DFT results

| Compound | Symmetry | Theory | Hole effective mass in the lightest direction [m₀] | Hole effective mass in the heaviest direction [m₀] | VB1–VB2 splitting at the VBM [eV] | Smallest splitting between the lowest and next conduction bands near the conduction band minimum [eV] | Minimum splitting between the top two valence bands near the VBM [eV] | measured |
|---|---|---|---|---|---|---|---|---|
| Mg2H2Se | P-3m1 | a calculation of effective masses (r²SCAN on HSE06's structure, without spin-orbit coupling) | 0.52 | 0.53 | 1.47 | 1.53 | 1.39 | - |
| SnS | Pnma | a calculation of effective masses (r²SCAN on HSE06+D3's structure, without spin-orbit coupling) | 0.19 | 1.91 | 0.39 | 0.63 | 0.00 | hole mass 0.95 m_e (orthorhombic, density-of-states) |
| Ra2LuBiO6 | Fm-3m | a calculation of effective masses (r²SCAN on HSE06's structure, without spin-orbit coupling) | 1.30 | 1.30 | 0.18 | 3.46 | 0.00 | - |